Computed values

[SevenNet-0 (machine-learned potential)] InGa3N4 in R3m: atomic volume = 12.8 Å^3/atom
[PBEsol] tetragonal KF5 in I41/amd: atomic volume = 15.4 Å^3/atom
[LDA] rhombohedral InTiCl6 in R-3: atomic volume = 21.7 Å^3/atom
[r2SCAN] cubic bismuth iridate (Bi2Ir2O7) in Fd-3m: atomic volume = 12.6 Å^3/atom